Within EAM (force field), trigonal Cu3NiPt in P3m1 is found to have a lowest optical phonon at the zone centre (negative if imaginary) of 81.78 cm⁻¹.